First-principles data

* Y3Zr3CuTe2 (P-62m), (11-20) surface, ending in Y over 2 Zr: r2SCAN work function φ 2.83 eV
* LiMgAuSn (F$\bar{4}$3m), (111) surface plane, terminated by Mg over Au: r2SCAN work function φ 3.50 eV
* Ce$_{3}$Ga (Pm$\bar{3}$m), (111) surface plane, terminated by Ce$_{3}$Ga over Ce$_{3}$Ga: r2SCAN work function φ 3.15 eV
* CaMgPt$_{2}$Si$_{2}$ (P$\bar{3}$m1), (10$\bar{1}$1) surface plane, terminated by half a layer of Mg over Pt: r2SCAN work function φ 3.82 eV
* NiIr$_{3}$O$_{6}$ (P2/m), (11$\bar{1}$) surface plane, terminated by O over 2 O: r2SCAN work function φ 5.08 eV
* CrB-type tungsten monoboride, (001) surface plane, terminated by half a layer of WB over WB: r2SCAN work function φ 4.17 eV
* CaAg$_{2}$IrF$_{8}$ (P2/m), (001) surface plane, terminated by F over 2 Ag: r2SCAN work function φ 6.91 eV
* RhPt$_{4}$ (I4/m), (110) surface plane, terminated by Pt over Pt, Pt and Pt: r2SCAN work function φ 5.27 eV
* V$_{4}$GaC$_{3}$ (P6$_{3}$/mmc), (10$\bar{1}$1) surface plane, terminated by Ga (out of VGa) over V, V, C, VC, Ga (out of VGa), C, V (out of VGa), V, V (out of VC), V, C, C, C and VC: r2SCAN work function φ 4.24 eV
* Ca$_{4}$MgRh (C2/c), (110) surface plane, terminated by Mg over Ca: r2SCAN work function φ 3.05 eV
* Ta$_{4}$Mn$_{3}$Fe (Pmmm), (011) surface plane, terminated by TaFe over TaMn: r2SCAN work function φ 4.11 eV
* Fe$_{3}$Pt (Fm$\bar{3}$m), (111) surface plane, terminated by half a layer of Fe over Fe and Pt: r2SCAN work function φ 3.96 eV